Formula, Space group, Functional, Remark, net spin moment [μ_B/atom]
Th2NbB6C3, "P6/mmm, #191", GGA-PBEsol, -, 0.00
NaAsS2, "P2_1/c, #14", r2SCAN+rVV10, -, 0.00
SrTe3O8, "P4_2/m, #84", r²SCAN, -, 0.00
Ca5Y3Mn3Ti5O24, "P1, #1", r²SCAN, -, 0.00
SrLaMnSbO6, "P2_1, #4", r²SCAN, -, 0.00
Na2PdH4, "I4/mmm, #139", r2SCANh, -, 0.00
kesterite Ag2ZnGeS4, -, r²SCAN, -, 0.00
VF3, "R-3c, #167", HSE, -, 0.00
CoNiAs4, P2/m, r²SCAN, -, 0.00
Zr5As2Te4, "C2/m, #12", r2SCAN+rVV10, the magnetic order is undecided, 0.04
Y4AuGa12, "Im-3m, #229", r²SCAN, -, 0.00
Li4Ti9O20, I41/a, r2SCAN+U, -, 0.00
Ti6Ga2C, "P4/mmm, #123", GGA-PBEsol, -, 0.00
ZnAl2GeN4, Pmn21, r²SCAN, -, 0.00
Sr2Se3, "P-1, #2", r2SCAN+rVV10, -, 0.00
GdNiSi2, "Cmcm, #63", r²SCAN, -, 0.00
Gd2AgTl, "Fm-3m, #225", r²SCAN, -, 0.00
La2Rh6B, "Fm-3m, #225", r²SCAN, -, 0.00
TaRuBe4, "F-43m, #216", MS2, -, 0.00
Mg2Ga, "P-62c, #190", r²SCAN, -, 0.00
SrCoRuO5, "C2/c, #15", r²SCAN, -, 0.12
Pb4SeS3, R-3m, r²SCAN, -, 0.00
LuSb3O9, P21/m, r2SCAN+rVV10, -, 0.00
Tm2NiSn6, "Cmmm, #65", r2SCAN+rVV10, 4f moments left out, 0.00